{"compound": "ordered Hf0.5Zr0.5O2", "space_group": "P-1", "system": "point defect Pd_i, an ordered alloy", "method": "DD-RSH-CAM", "nearest-neighbor Pd-O distance (charge state -3) [angstrom]": 2.16}